According to BEEF-vdW, a (001) film of Y5InTe4 (thickness ≈ 9 Å, indices referred to the ordered cell, Al substituted for the outermost In) has a work function of 3.41 eV.

According to r2SCAN, a (100) film of Sc2Pt2Ga (thickness ≈ 8 Å, indices referred to the ordered cell, In substituted for the outermost Ga) has a work function of 4.36 eV.

According to v2-sregTM, a (110)-oriented surface of Mg2Rh [I4/mmm] (11.2 Å slab) has a work function of 4.14 eV.

According to PBEsol+SOC, the (100) surface of NdIrSi3 [I4mm] (4.2 Å film) has a work function of 4.31 eV.

According to PBEsol, a (110)-oriented surface of CrAl [Imma] (8.6 Å slab) (remark: doubtful) has a work function of 4.24 eV.

According to LDA+U, the point defect Cr_{Ni} in a sheet of Sn2NiF6 (on 1 of 4 sublattice sites) has a work function of 4.47 eV.

According to LDA, the (110) surface of VWMoRu [F-43m] (10.8 Å film) has a work function of 5.05 eV.

According to HSE06, a (101)-oriented surface of Co2CuAl3 [P4/mmm] (8.1 Å slab) (remark: doubtful: the cells may be in different spin or electronic states, so their differences needn't come from the stated change) has a work function of 4.28 eV.